First-principles data

Q: What does r2SCAN meta-GGA give for triclinic NiGa7Si8O28 (space group P1)?
A: The computed VBM–CBM gap is 1.03 eV.

Q: What does r2SCAN meta-GGA give for the (11-21) facet of hexagonal Ti6Si2B (space group P-62m)?
A: The specific surface energy is 2.35 J m⁻².